crystal; symmetry; theory; result
YbBiCl6; C2; r²SCAN+rVV10; "bismuth electric field gradient (V_zz) 3.55 ×10²¹ V/m²; η_Q(Bi) 0.51; unsigned quadrupole coupling constant (QCC) of Bi 36.2 MHz; highest Bi NQR frequency 5.91 MHz"
C16H18Br2N2NiO2S4; P-1; r²SCAN+rVV10; μ_0M_s 0.044 T